r2SCAN meta-GGA gives Ti4Ta3 [No. 139] (remark: doubtful: it relaxed to a cell whose proportions differ from the given one's by over 8%) a density of states within about 0.2 eV of the Fermi level of 1.854 states/eV per atom, a shear modulus (Hill average) of 24.97 GPa, a Young's modulus (Hill average) of 70.73 GPa, an elastic constant C11 of 149.5 GPa, an elastic constant C12 of 132.0 GPa and an elastic constant C13 of 134.5 GPa.
optB86b-vdW gives Nb3B4 [No. 71] a density of states within about 0.2 eV of the Fermi level of 0.300 states/eV per atom.
DFT-LDA predicts that alpha-Ti [No. 194] (+6.75% shear strain between [0001] and [11-20]) (remark: doubtful: the average over energy may be far from the value at the Fermi level itself, and can even change the other way) has a density of states within about 0.2 eV of the Fermi level of 1.246 states/eV per atom.
vdW-DF-C09 predicts that ReRh3As4 [No. 6] (+2% biaxial strain in the (001) plane) has a density of states within about 0.2 eV of the Fermi level of 0.574 states/eV per atom.
r²SCAN+rVV10 gives MoPtSe4 [No. 12] a density of states within about 0.2 eV of the Fermi level of 0.508 states/eV per atom, a shear modulus (Hill average) of 27.00 GPa, a Young's modulus (Hill average) of 68.16 GPa and a Poisson's ratio (Hill average) of 0.262.
rev-vdW-DF2 predicts that TaS2 [No. 166] (+1% uniaxial strain along [0001]) has a density of states within about 0.2 eV of the Fermi level of 0.501 states/eV per atom, an energy relative to the unstrained cell of 0.207 meV/atom and a uniaxial stress, positive in tension of 0.478 GPa.
DFT-LDA predicts that Bi2AuAgSr2 [No. 115] (+2% uniaxial strain along [100]) has a density of states within about 0.2 eV of the Fermi level of 0.109 states/eV per atom.
DFT (PBEsol) gives Cu2Pd6B [No. 225] (+1% biaxial strain in the (001) plane) a density of states within about 0.2 eV of the Fermi level of 0.643 states/eV per atom and a mean in-plane stress, positive in tension of 1.401 GPa.